| Formula | Symmetry | System | Functional | Remark | Result | expt. |
|---|---|---|---|---|---|---|
| scandium nickel boride (Sc3Ni7B2) | R-3m, #166 | (01-12) surface, no spin | r2SCAN | - | surface energy 2.21 J m⁻² | - |
| aluminum niobium nitride (AlNb2N3) | P63/mmc, #194 | (10-10) surface | r2SCAN | - | surface energy 2.46 J m⁻² | - |
| Li3Ag2AuGa4Al2O12 | C2/m | - | r2SCAN | - | crystal density 6.58 g cm⁻³; cohesive energy of the solid 4.81 eV per atom | - |
| tungsten cobalt silicide (WCoSi) | Ama2, #40 | - | r²SCAN, from the Fermi surface | - | ⟨ωp⟩ 2.04 eV | - |
| thallium silver selenide (TlAgSe2) | Cmcm, #63 | - | r2SCAN | - | theoretical band gap 0.00 eV | TlAgSe2 (phase not stated): band gap 0.72 eV |
| rhodium platinum arsenide (RhPtAs4) | P21/c, #14 | - | r2SCAN | - | B0 148 GPa | - |
| tantalum molybdenum sulfide (Ta3MoS8) | P63/mmc, #194 | - | r²SCAN+rVV10 | the magnetic order is undecided | magnetic moment 0.08 μ_B/atom | - |
| Na2Pd2In intermetallic | Immm, #71 | - | r²SCAN+rVV10 | - | crystal density 5.82 g cm⁻³; E_compound − E_competing phases 107 meV atom⁻¹; cohesive energy of the solid 3.00 eV per atom; electronic density of states at the Fermi level N(EF) 0.30 per eV per atom | - |
| CsIrAs2Se6 | C2/m | - | r2SCAN | - | electron DOS mass 0.72 m_e; hole density-of-states effective mass 1.72 m_e; averaged hole mass from the r2SCAN meta-GGA 1.12 m_e; closest approach in energy of the next band to the lowest conduction band in the vicinity of the CBM 0.43 eV; electron effective mass in the lightest direction 0.17 m_e; m*e along the heaviest axis 1.83 m_e | - |
| indium gallium sulfide (InGaS2) | Cmc21, #36 | (100) surface | r²SCAN+rVV10 | - | surface energy 0.89 J m⁻² | - |
| Ca16La7AlSb8O48 | P1, #1 | - | r²SCANh | - | theoretical band gap 4.51 eV | - |
| copper oxide (Cu15O16) | C2/m, #12 | (100) surface | r2SCAN | - | surface energy 0.22 J m⁻² | - |
| Ru3Zn2Al2 intermetallic | I4/mmm, #139 | - | r2SCAN | - | E_form -0.39 eV per atom | - |
| YThC2As | Cmcm, #63 | - | r2SCAN | - | crystal density 7.27 g cm⁻³; E_compound − E_competing phases 173 meV atom⁻¹; cohesive energy of the solid 6.42 eV per atom; electronic density of states at the Fermi level N(EF) 0.51 per eV per atom | - |
| NaGaTe2 | Fdd2 | no spin | r²SCAN+rVV10 | - | atomic volume 31.3 Å³ per atom | - |
| barium zinc oxide (Ba5Zn3O) | P4/nmm, #129 | (001) surface | r2SCAN | on the BaO side of (001), N next to Ba, H to O | E_ads(dissociated NH3, adjacent fragments, r2SCAN) -0.50 eV | - |
| Zn3BeAlAsS4 | C2 | - | HSE06 | - | theoretical smallest direct gap 2.84 eV | - |
| SrLa6Mn4Fe3GaO24 | R3, #146 | ion: O, by: vacancy, directions: 3 | HSE06 (on a learned potential's structures, which DFT didn't relax again where its forces were small, with any size correction from that potential's own relaxations, and in HSE06's lattice) | here with no correction for the supercell's size | V_O diffusion barrier E_mig for transport in all three directions at the HSE06 level 0.72 eV | - |
| iron tin selenide (Fe4SnSe9) | P-1, #2 | - | r²SCAN+rVV10, with faces that a learned potential relaxed and DFT didn't | - | formation energy of a 5 nm nanoparticle from MLIP-relaxed slabs (no DFT relaxation) -0.235 eV per atom | - |
| LaCo2Al3 | Cmcm | - | r2SCAN | - | magnetic moment 0.00 μ_B/atom | - |
| vanadium gallium germanide (VGaGe) | Fdd2, #43 | - | r2SCAN | - | B0 106 GPa | - |
| SrCa4O5 | I4/m | - | r2SCAN | - | theoretical band gap 4.08 eV | - |
| RbSc7Ta2B16O2 | R-3m, #166 | - | r²SCAN+rVV10 | - | E_form -1.21 eV per atom | - |
| V2Re intermetallic | P-3m1, #164 | (11-20) surface | r2SCAN | - | WF 4.82 eV | - |